Simulation summary

crystal; case; theory; remark; result
clean 2×1-reconstructed Si(001) surface; "band of the symmetric Si-C stretch of CH bonded to three Si (mixed with the Si-P stretch of PH2 bonded to Si; one mode per cell) at the reacting site after the step PH3(g) → PH2* + H* (at the two atoms of one dimer (bare Si and bare C)), 2.4 nm² cell"; PBEsol; "not checked against measurements; the product may have lower forms; less sure, as it couples to atoms that were held"; IR intensity per cell from the dynamic dipole normal to the surface 4.8 km/mol
amorphous indium gallium zinc oxide with an atomic ratio of In:Ga:Zn = 3:1:1; "In atom (bonded to 5 O; 3.00 Å from the defect) at interstitial H (charge -1; as a hydroxyl; nearest metals Zn at 2.4 Å, Zn at 2.7 Å, In at 2.7 Å, In at 2.9 Å and In at 2.9 Å)"; r2SCAN; "such values missed their lab check, which had only other elements; a learned potential made the glass; metals trap two of the electrons, and in HSE06 such forms are almost never as stable as charge +1; includes a lasting rearrangement of the glass"; "¹¹⁵In C_Q 296 MHz; electric field gradient asymmetry parameter 0.65"